Simulation summary

r2SCAN meta-GGA run on alpha-LiGaO2 (space group R-3m), uniaxially strained by +1.2% along [11-20] finished: electron band mass = 0.41 m0
r2SCAN+SOC run on orthorhombic LaOH (space group Fddd) finished: electron band mass = 0.57 m0
DFT (PBEsol) run on InAlSb2 (space group P-4m2) finished: electron band mass = 0.04 m0
rev-vdW-DF2 run on orthorhombic ScB2N3 (space group Amm2), lattice fixed to that of AlB2N3 finished: electron band mass = 0.55 m0
mBJ run on Bi2ScAlO6 (space group P4/mmm) finished: electron band mass = 0.23 m0
MS2 run on Janus SnSSe, ε_biax = -1.5% in the (0001) plane finished: electron band mass = 0.34 m0
DFT (PBEsol) run on MgZnO2 (space group Cm) finished: electron band mass = 0.26 m0
DFT (PBEsol) run on Mg2SnGeO6 (space group R3) finished: electron band mass = 0.30 m0
PBE+D3(BJ) run on rhombohedral ordered CaMg0.5Zn1.5O3 (space group R3), biaxially strained by -3% in the (0001) plane, cell otherwise fixed finished: electron band mass = 0.27 m0
DFT-LDA run on monoclinic Sn7ZnO8 (space group Cm), uniaxially strained by -1% along [100] finished: electron band mass = 0.45 m0
DFT (PBE) run on monoclinic BaPbTi2O6 (space group Pm), ε_biax = -1.5% in the (001) plane finished: electron band mass = 0.73 m0
r2SCAN meta-GGA run on rhombohedral ZrGeO4 (space group R-3m) finished: electron band mass = 0.73 m0